Calculated properties

DFT-r2SCAN run on Hg2Zn5S6Te (space group R3m), Bi substituting for S (site 2 of 6), 1 in 18 finished: substitutional energy = 2.0 eV
DFT-r2SCAN run on chromium(III) selenide (space group P-31c, No. 163), Pt_{Cr} center (site 2 of 3), 1 in 16 finished: substitutional energy = 2.0 eV
DFT-r2SCAN run on TiCu6GeSe8 (space group I-4m2), Te substituting for Se (next to 3 Cu and 1 Ti), 1 in 16 finished: substitutional energy = 0.6 eV
optB88-vdW run on Mo3S6Se2Ta (space group P-6m2, No. 187), Cl_{Se} center, 1 in 8 (remark: doubtful: it includes the strain energy of another functional's geometry) finished: substitutional energy = -1.4 eV
GAM run on Ni2GeO4 (space group Fd-3m), Zr substituting for Ni, 1 in 8 (remark: doubtful: it includes the strain energy of another functional's geometry) finished: substitutional energy = -4.9 eV
PET-OMat-S (machine-learned potential) run on NiCo2Ge2 (space group Pmma), As substituting for Ge (9-fold site), 1 in 12 finished: substitutional energy = 0.2 eV
DFT-PBEsol run on Nb3B2 (space group P4/mbm), Au substituting for Nb (6-fold site), 1 in 18 finished: substitutional energy = 3.8 eV
DFT-HSE06 run on PtNi3Ge2 (space group P4mm), Ga substituting for Ge (next to 5 Ni and 4 Pt), 1 in 8 (remark: doubtful: it includes the strain energy of another functional's geometry) finished: substitutional energy = -0.4 eV
HSE06+D3(BJ) run on ordered Hf0.5Zr0.5S0.75Se1.25 (space group Pm, No. 6), In_{Zr} center (next to 1 S and 5 Se), 1 in 4 (remark: doubtful: it includes the strain energy of another functional's geometry) finished: substitutional energy = 4.5 eV
DFT-PBEsol run on FeNi12Pt3 (space group Fmmm, No. 69), Au_{Ni} center (next to 8 Ni and 4 Pt), 1 in 24 finished: substitutional energy = 0.7 eV
PET-OMat-S (machine-learned potential) run on ordered PbSe0.5Te0.5 (space group Pm, No. 6), Br_{Te} center (site 2 of 3), 1 in 6 finished: substitutional energy = -0.6 eV
BLYP run on TlSe-type In0.5Ga0.5Te, Sn_{In} center, 1 in 8 (remark: doubtful: it includes the strain energy of another functional's geometry) finished: substitutional energy = 1.0 eV
DFT (LDA) run on N6Y5Zr (space group C2/m, No. 12), B_{N} center (site 1 of 2), 1 in 18 (remark: doubtful: it includes the strain energy of another functional's geometry) finished: substitutional energy = 5.5 eV
DFT-HSE06 run on Ga2AlP3 (space group Pm), Cd substituting for Al (site 1 of 2), 1 in 4 finished: substitutional energy = 2.4 eV
mBEEF run on B6MoV2 (space group P6/mmm, No. 191), Mn_{V} center, 1 in 6 (remark: doubtful: it includes the strain energy of another functional's geometry) finished: substitutional energy = 1.5 eV
DFT-PBEsol run on AlAsGa2Sb2 (space group P2, No. 3), P_{Sb} center (site 3 of 3), 1 in 8 finished: substitutional energy = -0.5 eV
r2SCAN+SOC run on Ca2Rh4AlSi3 (space group C222), In substituting for Si (4-fold site), 1 in 9 (remark: doubtful: it includes the strain energy of another functional's geometry) finished: substitutional energy = 0.6 eV
DFT-r2SCAN run on Y4IrIn (space group F-43m), Co substituting for Ir, 1 in 4 finished: substitutional energy = 2.2 eV
vdW-DF-cx run on GaMn2Ta (space group Fm-3m, No. 225), Nb_{Ta} center, 1 in 8 (remark: doubtful: it includes the strain energy of another functional's geometry) finished: substitutional energy = 0.3 eV
rVV10 run on 1T-NbSe2 (space group P-3m1), Zn substituting for Nb, 1 in 9 finished: substitutional energy = 2.1 eV
DFT-PBEsol run on CoPt2Ni (space group Cm), Cu substituting for Ni (site 3 of 3), 1 in 12 (remark: doubtful: it relaxed to a cell whose proportions differ from the given one's by over 8%) finished: substitutional energy = 0.0 eV
r2SCAN+rVV10 run on barium chromate(V) (space group R-3m, No. 166), La_{Ba} center (6-fold site), 1 in 6 (remark: doubtful: it includes the strain energy of another functional's geometry) finished: substitutional energy = -1.5 eV
SevenNet-0+D3(BJ) (machine-learned potential) run on Mg3Zn5S5Te3 (space group P3m1), As substituting for S (site 5 of 5), 1 in 15 finished: substitutional energy = 1.9 eV
WC run on stannite CdCu2GeTe4, Pt_{Cu} center, 1 in 8 (remark: doubtful: it includes the strain energy of another functional's geometry) finished: substitutional energy = 0.4 eV
DFT-r2SCAN run on CrB-type scandium monosilicide, Hf_{Sc} center, 1 in 14 finished: substitutional energy = 0.1 eV
DFT-r2SCAN run on Co4PtTi (space group F-43m, No. 216), Ir_{Co} center, 1 in 16 (remark: doubtful) finished: substitutional energy = 0.1 eV
PET-OMat-S (machine-learned potential) run on Hf6BGe2 (space group P31m), Ta substituting for Hf (14-fold site), 1 in 18 finished: substitutional energy = 0.1 eV
MACE-MPA-0 (machine-learned potential) run on L12 AuCu3, Pt_{Cu} center, 1 in 24 finished: substitutional energy = -0.2 eV
BEEF-vdW run on Hf4N3Zn (space group P6_3/mmc, No. 194), Mg_{Zn} center, 1 in 6 (remark: doubtful: it includes the strain energy of another functional's geometry) finished: substitutional energy = 0.6 eV
DFT-r2SCAN run on HgTe6Zn5 (space group R3, No. 146), As_{Te} center (site 2 of 4), 1 in 12 finished: substitutional energy = 1.3 eV
DFT-HSE06 run on Pd6ZnBi (space group P4/mmm), Sb substituting for Bi, 1 in 4 finished: substitutional energy = -0.5 eV
rev-vdW-DF2 run on Sr5Cu2O8 (space group I4/mmm), Ca substituting for Sr (site 2 of 2), 1 in 15 (remark: doubtful: it includes the strain energy of another functional's geometry) finished: substitutional energy = -0.3 eV